{"formula": "YRh4B4", "sg": "P42/nmc", "case": "Ag substituting for Rh, 12.5% Ag", "xc": "SG4", "average DOS within approximately ±0.4 eV of the Fermi level [states/eV per atom]": 0.390}
{"formula": "CuY6Se3S2", "sg": "C2/m", "xc": "DFT-r2SCAN", "average DOS within approximately ±0.4 eV of the Fermi level [states/eV per atom]": 0.371}
{"formula": "L12 Ru3Nb", "case": "Ir dopant on a Nb site, site fraction 1/8", "xc": "DFT-r2SCAN", "average DOS within approximately ±0.4 eV of the Fermi level [states/eV per atom]": 1.004}
{"formula": "Cs2KCdF6", "sg": "C2/m", "case": "neutral O interstitial, 30-atom cell", "xc": "DFT-HSE06", "average DOS within approximately ±0.4 eV of the Fermi level [states/eV per atom]": 0.467}
{"formula": "Hf8CN4", "sg": "R-3m", "case": "As dopant on a N site (site 2 of 2), site fraction 1/8", "xc": "DFT-HSE06", "average DOS within approximately ±0.4 eV of the Fermi level [states/eV per atom]": 0.346}
{"formula": "Hf2MnPd9", "sg": "P4/mmm", "case": "neutral Mn-on-Hf antisite, 24-atom cell", "xc": "MS-B86bl", "average DOS within approximately ±0.4 eV of the Fermi level [states/eV per atom]": 0.688, "degree of spin polarisation around EF [%]": 5.53, "total magnetization of the cell [μ_B]": 13.54, "maximum spin magnetic moment on a single atom [μ_B]": 4.160}
{"formula": "Ga4Ag6Ca", "sg": "P-6m2", "xc": "DFT-r2SCAN", "average DOS within approximately ±0.4 eV of the Fermi level [states/eV per atom]": 0.329}
{"formula": "Zn3Pd2PtMg3", "sg": "P-62m", "case": "neutral interstitial O, supercell of 27 atoms", "xc": "DFT-PBEsol", "average DOS within approximately ±0.4 eV of the Fermi level [states/eV per atom]": 0.302}